- In₆PSb₅ (P3m1): r2SCAN volume 33.6 Å³/atom
- Ca2Sn3O8 (C2/m), -2% uniaxial strain along [010]: r2SCAN calculated smallest direct gap 3.664 eV
- Cu₂ScAlO₄ (R3̄m), 2 + 2 superlattice: rigid-ion Morse (force field) volume 11.3 Å³/atom
- LiBa₂NS (P4/mmm): HSE06 (remark: doubtful: it includes the strain energy of another functional's geometry) formation energy -1.09 eV/atom
- ZnSnO₃ (Amm2): MACE-MPA-0+D3(BJ) (machine-learned potential) volume 16.9 Å³/atom
- Cd4SSeTe2 (P-42m), +6.75% shear strain between [001] and [100]: r2SCAN lowest optical phonon at the zone centre (negative if imaginary) 39.41 cm⁻¹
- AgIn₃Sb₂Te₂ (P4̄m2), +3% biaxial strain in the (001) plane, other dimensions held: PBEsol lowest optical phonon at the zone centre (negative if imaginary) 32.74 cm⁻¹
- Ge₁₃C (I4̄m2), +1% biaxial strain in the (001) plane: HSE06 volume 21.4 Å³/atom